DFT results

SnCsFBr2 (#11)
functional: HSE06
computed band gap: 3.61 eV